First-principles data

Compound & Case & Theory & Remark & Energy barrier relative to the adsorbed reactants [eV] & Barrier height measured from the separated reactants [eV] & Reverse barrier height measured from the adsorbed product state [eV] & Largest energy rise from any state to any later state along the reaction coordinate, including product desorption [eV] \\
\hline
α-cristobalite SiO2(101) at a hydroxyl coverage of 4.9 nm⁻² (one OH per silanol Si) & reaction Y-O-H* + LaCp3 → Y-O-La(C5H5)2* + CpH (next cycle's ligand exchange; following O-H* + YCp3 → O-Y(C5H5)2* + CpH and then O-Y(C5H5)2* + H2O → O-Y(C5H5)(OH)* + CpH and then O-Y(C5H5)(OH)* + H2O → O-Y(OH)2* + CpH; the grafted Y is bonded to three O and one OH of the surface), cell area 1.63 nm² & HSE06-D3(BJ)//r2SCAN+rVV10 & r2SCAN+rVV10 missed its lab check on barriers; a surface group had already gained or lost an atom, unlike in the equation; the starting fragment isn't quite the equation's & 1.25 & -0.70 & 0.24 & 1.70 \\